Computed values

Within PBEsol ΔSCF on r²SCAN geometries, C on O's site next to a vacancy of O in alpha-Al2O3 [R-3c] (charge 0, atom: Al with 4 O at 1.80 to 2.15 Å and 1 C at 1.87 Å, 1.9 Å from the defect) (remark: such values missed their lab check, which had only other elements) is found to have a core-level Al 2p binding-energy shift (relative to the perfect crystal) of -1.25 eV.
An Al antisite on the N site (Al_N) in AlN (charge +2, atom: Al with 4 N at 1.84 to 2.06 Å and 1 Al at 2.61 Å, 4.0 Å from the defect) was studied in PBEsol ΔSCF on r²SCAN geometries (remark: such values missed their lab check, which had only other elements), where its core-level Al 2p binding-energy shift (relative to the perfect crystal) equals 1.43 eV.
Within HSE06 ΔSCF, an Al atom (bonded to 3 O at 1.75 to 1.83 Å and 1 Al at 2.54 Å; 1.5 Å from the defect's centre; 3.1 Å into the amorphous Al2O3 from the interface at the N face (000-1) of Al0.25Ga0.75N) at an O vacancy (charge 0; 2.9 Å into the amorphous Al2O3 from the interface at the N face (000-1) of Al0.25Ga0.75N) in a stack of Al2O3 on Al0.25Ga0.75N(0001) (remark: atoms' shifts narrowly missed their lab check; one small model of the interface; the glass has partly ordered; the frozen core made Al's shifts 12% off in test molecules) is found to have a core-level Al 2p binding-energy shift (relative to the same atom without the defect) of -0.76 eV.
Within PBEsol ΔSCF on HSE06+D3(BJ) geometries, an Al atom (bonded to 4 O at 1.85 to 1.98 Å and 1 Sn at 2.66 Å; 0.6 Å into the amorphous Al2O3 from the interface) in a stack of SnO(001) capped with amorphous Al2O3 (remark: atoms' shifts narrowly missed their lab check; one small model of the interface; the frozen core made Al's shifts 12% off in test molecules) is found to have a core-level Al 2p binding-energy shift (relative to the mean line inside the amorphous Al2O3) of 0.07 eV, an initial-state part of the Al 2p shift (relative to the mean line inside the amorphous Al2O3) of 0.93 eV and a final-state (screening) part of the Al 2p shift (relative to the mean line inside the amorphous Al2O3) of -0.86 eV.
An Al atom (bonded to 4 O at 1.73 to 1.78 Å; 4.8 Å from the defect's centre; 0.9 Å into the amorphous Al2O3 from the interface) at interstitial H (charge -1; 0.5 Å into the amorphous Al2O3 from the interface) in a stack of amorphous Al2O3/amorphous SiO2 heterostructure was studied in r²SCAN ΔSCF on HSE06 geometries (remark: atoms' shifts narrowly missed their lab check; one small model of the interface; includes a wider rearrangement of the stack; the frozen core made Al's shifts 12% off in test molecules; not converged with the cell's size), where its core-level Al 2p binding-energy shift (relative to the mean line inside the amorphous Al2O3 without the defect) equals -0.74 eV.